| crystal | space group | case | functional | remark | result |
|---|---|---|---|---|---|
| ZrTi₃NbN₅ | I4mm | - | LDA | - | mean density of states in a window of roughly ±0.2 eV centred on E_F 0.408 states/eV per atom |
| MgPbAs2 | P3m1 | - | LDA | - | mean density of states in a window of roughly ±0.2 eV centred on E_F 0.121 states/eV per atom |
| Sc₃TiO₆ | P6̄2m | - | r²SCAN | - | mean density of states in a window of roughly ±0.2 eV centred on E_F 0.434 states/eV per atom; electron spin polarization in an energy window around E_F 64.05 %; largest atomic spin magnetic moment 0.533 μ_B |
| KInSTe | Pmm2 | - | GGA-PBEsol | - | mean density of states in a window of roughly ±0.2 eV centred on E_F 0.061 states/eV per atom |
| NbWO₅ | I4mm | - | GGA-PBEsol | - | mean density of states in a window of roughly ±0.2 eV centred on E_F 0.267 states/eV per atom |
| niobium disulphide (NbS₂) | - | two-dimensional structure | LDA (VWN) | - | mean density of states in a window of roughly ±0.2 eV centred on E_F 0.847 states/eV per atom |
| La₂FeAlO₆ | P4/mmm | - | PBE+U | - | mean density of states in a window of roughly ±0.2 eV centred on E_F 0.030 states/eV per atom; electron spin polarization in an energy window around E_F -5.55 % |
| hcp iron | - | +3% uniaxial strain along [11-20] | GGA-PBE | doubtful | mean density of states in a window of roughly ±0.2 eV centred on E_F 1.304 states/eV per atom; average Fermi velocity 3.494 10⁵ m/s; ΔE vs. the undeformed cell 12.14 meV per atom; uniaxial stress σ (positive in tension) 12.33 GPa |
| Pt4GeSi3 | Pm | +1.6% uniaxial strain along [010], other dimensions held | rSCAN | - | mean density of states in a window of roughly ±0.2 eV centred on E_F 0.232 states/eV per atom |
| SrSbBr | Fmmm | - | GGA-PBE | - | mean density of states in a window of roughly ±0.2 eV centred on E_F 0.540 states/eV per atom |
| D023-ZrGa3 | I4/mmm | - | GGA-PBEsol | - | mean density of states in a window of roughly ±0.2 eV centred on E_F 0.233 states/eV per atom |
| FeB-type titanium monosilicide | - | +3% uniaxial strain along [001] | GGA-PBE | - | mean density of states in a window of roughly ±0.2 eV centred on E_F 0.349 states/eV per atom; ΔE vs. the undeformed cell 10.85 meV per atom; uniaxial stress σ (positive in tension) 7.477 GPa |
| ZrNbSi₂ | Pmmm | at 2.5 GPa | GGA-PBEsol | - | mean density of states in a window of roughly ±0.2 eV centred on E_F 0.563 states/eV per atom |
| SnMoS2Se2 | Cm | - | rVV10 | doubtful | mean density of states in a window of roughly ±0.2 eV centred on E_F 0.364 states/eV per atom |
| MgHg₂N₂ | P3̄m1 | - | r²SCAN | - | mean density of states in a window of roughly ±0.2 eV centred on E_F 0.369 states/eV per atom |
| SnGeTe₂ | P4/nmm | - | rev-vdW-DF2 | doubtful | mean density of states in a window of roughly ±0.2 eV centred on E_F 0.448 states/eV per atom |